First-principles data

Crystal & Case & Functional & Remark & Result \\
\hline
H-elimination step cyclo[CH$_2$CH$_2$CH$_2$CH$_2$CH$_2$CH$_2$]* → cyclo[CH$_2$CH$_2$CH$_2$CH$_2$CH$_2$CH]* + H* on an Ru(0001) slab & - & rev-vdW-DF2 & this method missed its lab check & activation energy from the adsorbed reactant 0.67 eV; apparent activation barrier, referenced to the gas-phase reactant -0.04 eV \\
the reaction Al(CH3)3Br* → Al(CH3)2Br* + CH3* on Mo(321) & - & r2SCAN+rVV10//rev-vdW-DF2 & the same calculation in rev-vdW-DF2 missed its lab check; the saddle is mainly another motion than the bond's breaking & activation energy from the adsorbed reactant 0.20 eV \\
Rh(CH$_2$CHCH$_2$)(CO)(ads) → Rh(CO)(ads) + CH$_2$CHCH$_2$(ads) on Rh(111) & - & optB88-vdW//rev-vdW-DF2 & the same calculation in rev-vdW-DF2 missed its lab check; DFT didn't follow the whole path & activation energy from the adsorbed reactant 0.28 eV \\
surface reaction AlHI_ads → AlI_ads + H_ads on single-crystal Cu(111) & - & optB88-vdW//rev-vdW-DF2 & the same calculation in rev-vdW-DF2 missed its lab check; an adsorbate has partly split & activation energy from the adsorbed reactant 0.27 eV \\
*N$_2$H$_4$ → *NH$_2$NH + *H on Ir(111) predosed with fluorine to 7.8 atoms nm⁻² & 1.03 nm² cell & rev-vdW-DF2 & this method missed its lab check on clean surfaces' barriers; the barrier may be too high, as the path starts above the reactants' lowest state & activation energy from the adsorbed reactant 1.68 eV; reverse activation barrier from the separately adsorbed products 1.12 eV; TS energy shift, covered minus clean surface, gas-referenced -1.07 eV \\